DFT results

With r²SCAN with half a core hole, we obtain for an O atom (neighbours Zn at 2.10 Å (which has 4 O), In at 2.13 Å (5 O), In at 2.15 Å (6 O), In at 2.21 Å (6 O)) in amorphous In-Zn mixed oxide with a molar In-to-Zn ratio of 2:1 (defect-free, melt-quenched sample 2, broadened by 1 eV, energy scale aligned to the experimental peak of ZnO) (remark: such values missed their lab check; a learned potential made the glass) an onset of the O K-edge absorption (where the cross-section reaches 0.25 Mb) of 531.30 eV, a centroid of the O K-edge absorption (over 528 to 548 eV) of 538.42 eV, a peak energy of the O K-edge absorption (1st of 4 peaks) of 533.4 eV, a peak energy of the O K-edge absorption (2nd of 4 peaks) of 537.4 eV, a peak energy of the O K-edge absorption (3rd of 4 peaks) of 540.4 eV and a peak energy of the O K-edge absorption (4th of 4 peaks) of 545.4 eV.
With r²SCAN with a full core hole, we obtain for an O atom (neighbours Ga at 1.86 Å (which has 4 O), Zn at 1.96 Å (5 O), In at 2.22 Å (6 O), In at 2.30 Å (5 O); 1.55 Å from the defect) at an O vacancy (charge +2; the missing O was bonded to 3 In and 1 Zn; nearest metals In at 1.8 Å, Zn at 2.2 Å, In at 2.4 Å, In at 2.6 Å and Zn at 3.3 Å) in melt-quenched amorphous InGaZnO4 (quench rate 270 K/ps) (1 eV smearing, energy calibration from the experimental ZnO peak position) (remark: such values missed their lab check; a learned potential made the glass; includes a lasting rearrangement of the glass) an onset of the O K-edge absorption (where the cross-section reaches 0.25 Mb) of 532.22 eV, a centroid of the O K-edge absorption (over 528 to 548 eV) of 538.61 eV, a peak energy of the O K-edge absorption (1st of 2 peaks) of 534.2 eV and a peak energy of the O K-edge absorption (2nd of 2 peaks) of 543.3 eV.
With r²SCAN with half a core hole, we obtain for an O atom (of a hydroxyl; neighbours Zn at 1.96 Å (which has 4 O), In at 2.21 Å (6 O), In at 2.39 Å (6 O); H at 1.009 Å; 1.01 Å from the defect) at interstitial H (charge +1; as a hydroxyl; nearest metals Zn at 2.4 Å, In at 2.6 Å, In at 2.7 Å, In at 2.8 Å and Zn at 2.8 Å) in amorphous In-Zn mixed oxide with a molar In-to-Zn ratio of 5:1 (1 eV smearing, energy calibration from the experimental ZnO peak position) (remark: such values missed their lab check; a learned potential made the glass) an onset of the O K-edge absorption (where the cross-section reaches 0.25 Mb) of 533.24 eV, a centroid of the O K-edge absorption (over 528 to 548 eV) of 539.93 eV, a peak energy of the O K-edge absorption (1st of 3 peaks) of 535.0 eV, a peak energy of the O K-edge absorption (2nd of 3 peaks) of 540.5 eV and a peak energy of the O K-edge absorption (3rd of 3 peaks) of 542.4 eV.